Computed values

HfS2/CuInP2Se6 heterostructure (monolayer on polar monolayer), √3×√3-on-1×1 heterostructure, rotation angle θ = 30°, misfit strain in the polar layer, which is polarized toward the HfS2 on its Cu-containing side by r²SCAN+rVV10 (remark: not checked against measurements) → interlayer binding energy per unit area 17.82 meV Å⁻², interlayer distance between facing atomic planes 3.170 Å, electrostatic potential jump across the slab, top minus bottom vacuum 0.272 V, Δn_e (polar layer → HfS2) 3.19 ×10¹² cm⁻²
4H-silicon carbide, substitutional Ge on the Si site adjacent to a C-site vacancy, at the hexagonal Si site and the quasi-cubic C site, total magnetic moment 0 μB (charge 0) and 1 μB (charge -1), metastable state of charge -1 by HSE06 (remark: such values missed their lab check) → spectral width of the emission at T = 0 K (h⁺ capture, initial q = -1) 0.38 eV
atomic Cl adsorbed on Si-terminated tetragonal MoSi2(112) precovered with 6.5 Br per nm², 1.24 nm² cell by rev-vdW-DF2 (remark: the surface itself rearranges; the layer has a lower arrangement that the search missed) → Bader charge on the adsorbate (net) -0.68 e, work-function difference between the surface with and without the adsorbate -0.09 eV, harmonic ν_max of the adsorbate 271 1/cm
a 3-atom Rh cluster on bare monoclinic WO3(001), lowest form found, unreacted with the surface by rev-vdW-DF2 (remark: the same calculation in r2SCAN+rVV10 missed its lab check; the flat form isn't level) → E_b/n relative to isolated adatoms (positive = attractive) 0.37 eV, E/atom above the bulk metal 2.36 eV, energy released per atom on forming the adsorbed cluster from free gas-phase atoms (positive if exothermic) 3.75 eV